{"formula": "K3AuSi4", "sg": "Pmmn, #59", "xc": "DFT (PBE)", "formation energy [eV/atom]": -0.2}
{"formula": "MgSe", "sg": "P4332, #212", "xc": "G₀W₀@HSE06", "least direct gap by G0W0 from HSE06 [eV]": 4.08, "excess of the least direct gap over the band gap by G0W0 from HSE06 [eV]": 0.00, "experimental value": "MgSe (zinc blende, F-43m): band gap = 4.05 eV (300 K)"}
{"formula": "Ca5Sn3H", "sg": "I4/mcm", "xc": "r2SCAN+rVV10", "density [g/cm³]": 3.76, "energy above competing phases [meV/atom]": -15, "cohesive energy [eV/atom]": 3.43, "states at Fermi level [per eV per atom]": 0.65}
{"formula": "Rb2PdBr4", "sg": "Cmce", "xc": "HSE06 hybrid DFT", "calculated band gap [eV]": 1.3}
{"formula": "LiHo(CN2)2", "sg": "Pbcn, #60", "xc": "r2SCAN+rVV10", "formation energy [eV/atom]": -0.9}
{"formula": "MgPtAu4", "sg": "Cmmm", "xc": "r2SCAN meta-GGA", "net magnetic moment [μB/atom]": 0.0}
{"formula": "LiFe2F6", "sg": "C2, #5", "xc": "r2SCAN+U", "net magnetic moment [μB/atom]": 0.7}
{"formula": "NaAlS2", "sg": "I-42d", "xc": "HSEsol", "formation energy [eV/atom]": -1.4}
{"formula": "Ga4As2O9", "sg": "P321", "xc": "r2SCAN+rVV10", "volume [Å³/atom]": 12}
{"formula": "α-CoI2", "sg": "P-3m1, #164", "case": "transition: Néel", "xc": "r2SCAN linear response", "Curie-Weiss temperature by linear response [K]": -47, "experimental value": "Curie-Weiss temperature = 0 K (fit above 195 K)"}
{"formula": "CaZrN2", "sg": "R-3m", "xc": "HSE06 hybrid DFT", "calculated least direct gap [eV]": 2.14}
{"formula": "Na2CrF6", "sg": "P42/mnm, #136", "xc": "r2SCAN meta-GGA", "volume [Å³/atom]": 13}
{"formula": "beta-BaZrF6", "xc": "DFT (PBEsol)", "net magnetic moment [μB/atom]": 0.0}
{"formula": "Sc2TiRh5B2", "sg": "P4/mbm, #127", "xc": "r2SCAN meta-GGA", "volume [Å³/atom]": 13}
{"formula": "LuHfN2Cl", "sg": "P3m1", "xc": "DD-r2SCANH with spin-orbit coupling", "calculated band gap [eV]": 3.6}
{"formula": "SbOF", "sg": "C2221, #20", "xc": "DFT (PBE)", "formation energy [eV/atom]": -1.6}
{"formula": "Cs3Ag3Bi2", "sg": "Cmcm, #63", "xc": "HSE06 hybrid DFT", "calculated band gap [eV]": 0.9}
{"formula": "CsAgHgSe2", "sg": "Cmme, #67", "xc": "HSE06 hybrid DFT", "calculated least direct gap [eV]": 1.40}
{"formula": "CsSn", "sg": "P42/nmc, #137", "case": "temperature: 300, doping: 20", "xc": "a relaxation time of 10 fs in r2SCAN with spin-orbit coupling", "peak power factor with electrons at 300 K for 10 fs [μW/(cm K²)]": 16.2, "peak power factor with holes at 300 K for 10 fs [μW/(cm K²)]": 9.1}
{"formula": "CaCr2Se4", "sg": "Imma", "xc": "r2SCAN meta-GGA", "net magnetic moment [μB/atom]": 0.9}
{"formula": "ZnSnP2", "sg": "Pmc21, #26", "xc": "HSE06 hybrid DFT", "calculated least direct gap [eV]": 1.41, "density [g/cm³]": 4.49, "energy above competing phases [meV/atom]": 9, "experimental value": "ZnSnP2 (chalcopyrite, I-42d): band gap = 1.45 eV, density = 4.527 g/cm³ (X-ray)"}
{"formula": "CsPbAs", "sg": "P3m1, #156", "xc": "r2SCAN+rVV10", "energy above competing phases [meV/atom]": 27}
{"formula": "Li2SrGeO4", "sg": "Pmn21", "xc": "HSE06 hybrid DFT", "formation energy [eV/atom]": -2.3}
{"formula": "HfNi2Al5", "sg": "I4/mmm", "xc": "r2SCAN meta-GGA", "net magnetic moment [μB/atom]": 0.0}
{"formula": "LaWN3", "sg": "C2221, #20", "xc": "r2SCAN meta-GGA", "net magnetic moment [μB/atom]": 0.0}
{"formula": "α-LiAlO2", "xc": "HSE06 hybrid DFT", "net magnetic moment [μB/atom]": 0.0}
{"formula": "CsSrF3", "sg": "Pm-3m, #221", "xc": "DFT (PBE)", "volume [Å³/atom]": 22}
{"formula": "Sr4HgO5", "sg": "C2, #5", "xc": "r2SCAN meta-GGA", "formation energy [eV/atom]": -2.5}
{"formula": "Cs2AgInAs2", "sg": "Pmma, #51", "xc": "r2SCAN+rVV10", "formation energy [eV/atom]": -0.4}
{"formula": "VOF", "sg": "P41212, #92", "xc": "r2SCAN meta-GGA", "volume [Å³/atom]": 11}
{"formula": "NaBi2FeS5", "sg": "Cccm", "xc": "r2SCAN meta-GGA", "largest atomic moment [μB]": 3.33, "magnetisation [T]": 0.00, "lead of parallel spins over the best other order [meV per magnetic atom]": -506}
{"formula": "Na4AgTeO6", "sg": "C2/m, #12", "xc": "r2SCAN meta-GGA", "formation energy [eV/atom]": -1.5}